Calculated properties

- gas-phase reaction Zn(C2H5)(dmap) → Zn(C2H5)(CH3) + CH3N(CH3)CH2CHO, dmap: 1-dimethylamino-2-propoxide: ωB97M(2)//PBE0-D3(BJ) (remark: not checked against measurements) enthalpy of reaction at 298 K 159.8 kJ mol⁻¹
- N in place of one Ta atom 3.3 Å below the N-terminated ε-TaN(10-11) surface, N moves off-site on relaxation: rev-vdW-DF2 (remark: this method missed its lab check on pure metals) energy change on replacing one tantalum atom with nitrogen drawn from gaseous NH3 less 3/2 H2, the removed atom going to solid tantalum 5.92 eV
- oxygen vacancy in amorphous mixed In–Zn oxide, metal ratio In:Zn = 2:1, 168-atom cell, configuration 6, Fermi energy at the conduction band edge, ½O2 reference: HISS (remark: a learned potential made the glass; not checked against measurements) formation energy at the most stable site in charge state +2 2.66 eV, formation energy at the most stable site in charge state 0 2.77 eV
- C2H2/TiN(100) adsorption system with a bare substrate, undissociated, 0.86 molecules/nm²: vdW-DF2 (remark: the same calculation in r2SCAN+rVV10 missed its lab check) adsorbate binding energy E_b (more negative = stronger binding) -0.56 eV